Simulation summary

At the PBEsol+DMFT level, Ru8Ag (I4/mmm, tetragonal) shows a largest lasting moment of a d shell in the paramagnet of 0.124 μB, a largest instantaneous moment of a d shell of 1.594 μB and a mass enhancement of the quasiparticles of 1.224.

At the PBEsol+DMFT level, MnSn2TaO8 (Cmmm, orthorhombic) shows a largest lasting moment of a d shell in the paramagnet of 3.921 μB and a largest instantaneous moment of a d shell of 3.992 μB.

According to PBEsol+DMFT, Ti8CoZn3 (P4/mmm, tetragonal) (+1.5% [110]/[001] shear strain) has a largest lasting moment of a d shell in the paramagnet of 0.304 μB, a largest instantaneous moment of a d shell of 1.699 μB and a mass enhancement of the quasiparticles of 1.240.

At the PBEsol+DMFT level, Sc2HfPd (P4/mmm, tetragonal) shows a largest lasting moment of a d shell in the paramagnet of 0.015 μB, a largest instantaneous moment of a d shell of 0.736 μB and a mass enhancement of the quasiparticles of 1.001.

According to PBEsol+DMFT, MnRuRhGe (F-43m, cubic) (biaxially strained by -1% in the (001) plane) has a largest lasting moment of a d shell in the paramagnet of 3.637 μB and a largest instantaneous moment of a d shell of 3.788 μB.

At the PBEsol+DMFT level, Cr2Pt9Cu (I4/mmm, tetragonal) (I4/mmm-type order, 56% pairs of dissimilar atoms) shows a largest lasting moment of a d shell in the paramagnet of 3.399 μB and a largest instantaneous moment of a d shell of 3.670 μB.

According to PBEsol+DMFT, TiV2Ta3Ge3 (Amm2, orthorhombic) (+4.5% [001]/[100] shear strain) has a largest lasting moment of a d shell in the paramagnet of 0.623 μB, a largest instantaneous moment of a d shell of 1.944 μB and a mass enhancement of the quasiparticles of 1.374.

According to PBEsol+DMFT, Mo3Al4 (I4/mmm, tetragonal) has a largest lasting moment of a d shell in the paramagnet of 0.352 μB, a largest instantaneous moment of a d shell of 1.799 μB and a mass enhancement of the quasiparticles of 1.172.